First-principles data

formula	system	functional	E_vac − E_CBM [eV]
germanium-I (001)	14.4 Å layer with hydrogen surface passivation	rSCAN	3.86